- PdTe2 (P-3m1), N substituting for Te, site fraction 1/18: DFT-r2SCAN lattice constant a 4.004 Å, lattice constant c 5.283 Å, mean distance from the doped site to its 3 nearest neighbours 2.134 Å, change in volume per atom -2.075 %
- Sc6Cu5Zn (Cmmm), (010) surface, 20.5 Å film: PET-MAD-S 1.6 (machine-learned potential) surface energy 1.44 J/m²
- MgYPt2 (Fm-3m), (110) slab, film thickness 7.0 Å: DFT-r2SCAN surface energy 1.10 J/m²
- MgIn3Sn2, (010)-cut slab, about 14 Å thick, orientation given in the ordered crystal's axes, with gallium in place of the outermost tin: TM work function 4.14 eV
- SrRuO3 (Imma): MACE-MPA-0 (machine-learned potential) energy of formation -1.92 eV per atom
- HfTaNb (P3m1), (11-20) slab, film thickness 11.7 Å: DFT-HSE06 work function 4.60 eV
- SnSi4C2Ge3 (Imm2), (100) slab, film thickness 7.0 Å: DFT-HSE06 (remark: doubtful: it includes the strain energy of another functional's geometry) surface energy 0.93 J/m²
- Ba2CaPbTi4O12 (Fmm2): HISS hole mass (harmonic mean over directions) 2.207 m_e
- NbFeCo4 (F-43m): DFT-PBEsol density of states within about 0.4 eV of the Fermi level 1.281 states/eV per atom, spin polarisation near the Fermi level -54.34 %, largest spin moment on one atom 2.596 μB
- Ta3V2Mo3 (Immm), (010) surface, 11.2 Å film: DFT-HSE06 theoretical band gap 0.00 eV
- Li2SnS3 (C2/c), neutral vacant Sn site (site 2 of 2), 24 atoms per supercell, pure elements as reference: DFT-HSE06 (remark: doubtful: it includes the strain energy of another functional's geometry) defect formation energy 7.06 eV
- Ca3AuAl3Ge2 (P31m), neutral Al on the Ca site, 27 atoms per supercell, pure elements as reference: DFT-HSE06 (remark: doubtful: it includes the strain energy of another functional's geometry) defect formation energy 2.17 eV